First-principles data

formula & symmetry & theory & result \\
\hline
BiTmPo3 & R3m, No. 160 & the study of doping limits (r2SCAN+rVV10, against HSE06's band edges) & CBM energy minus n-type Fermi-level pinning energy 0.02 eV; p-type pinning level E_pin − E_VBM -0.30 eV \\
ordered Mg0.2Zn0.8O(11-20) surface & P3m1, No. 156 & r2SCAN & H2O adsorption energy (ΔE_ads) at a cationic metal or metalloid center -1.56 eV; NH3 adsorption energy (ΔE_ads) at a cationic metal or metalloid center -1.50 eV; adsorption energy difference (H2O minus NH3) at a metal or metalloid cation site -0.07 eV \\